| Compound | Case | Functional | Remark | Transition-state energy referenced to the reactants at infinite separation [eV] | Activation barrier from the adsorbed state [eV] | E(adsorbed products) − E(separated reactants) [eV] | Energy of the separated products relative to the separated reactants [eV] |
|---|---|---|---|---|---|---|---|
| hydroxylated ($\bar{1}$11) surface of monoclinic ZrO$_{2}$, with 4.5 bridging OH groups per nm² | reaction [C4H8O]H* + MoO2Cl2 → [C4H8O]MoO2Cl* + HCl at a full inhibitor layer of butanal (bound by butanal + H* → C4H9O*; 3.0 per nm²), cell footprint 1.33 nm² | r2SCAN+rVV10 | not checked against measurements | -1.15 | 0.28 | -1.66 | -1.32 |